Calculated properties

| formula | space group | system | experiment | method | remark | static dielectric constant κ |
|---|---|---|---|---|---|---|
| rutile-type silicon dioxide | - | ε = -3.6% along [110], all other strain components zero | unstrained SiO2 (amorphous): static permittivity 3.9 (298 K) | DFT (PBEsol) | - | 10 |
| trigonal TiSiC2 | #156 | at the lattice parameters of ZrSiC2 | - | DFT (PBEsol) | doubtful | 24 |
| trigonal Mg2BaP2 | #164 | +2.25% equibiaxial strain in (0001), other strain components zero | - | DFT (PBEsol) | - | 17 |
| orthorhombic AlIn2P2As | #44 | -2% axial strain in the [010] direction | - | DFT (PBEsol) | doubtful | 13 |
| cubic CuLiS | #216 | 8 GPa | - | PBEsol+U | - | 9 |
| 2H-carborundum | - | - | SiC (phase not stated): static permittivity 9.8 (approximate) | DFT (PBEsol) | - | 11 |
| 1T-hafnium disulphide | #164 | - | static permittivity 23.1 (in the basal plane, infrared reflectivity) | PBE+D3(BJ) | - | 30 |
| YAlO3 | Pnma | - | static permittivity 16 (298 K) | r2SCAN meta-GGA | - | 17 |
| alpha-MgH2 | P42/mnm | - | - | r2SCAN meta-GGA | - | 9 |
| layered hexagonal AlN | P63/mmc | - | AlN (P63mc): static permittivity 8.8 (at 10 GHz) | DFT (PBE) | - | 29 |
| trigonal ZnCdMgTe3 | #156 | - | - | DFT (PBEsol) | doubtful | 11 |
| tetragonal Al3As2Sb | #119 | (001) in-plane biaxial strain of -2% | - | DFT (PBE) | doubtful | 12 |